Crystal & Symmetry & Method & Remark & Enthalpy of mixing ΔH$_{mix}$ from the P4mm end members PdNiSn$_{2}$ and PtNiSn$_{2}$ [meV per atom] \\
\hline
PdPt$_{3}$Ni$_{4}$Sn$_{8}$ intermetallic & #107 & r²SCAN & doubtful: the cell and its end members may not have kept one structure & -0.041 \\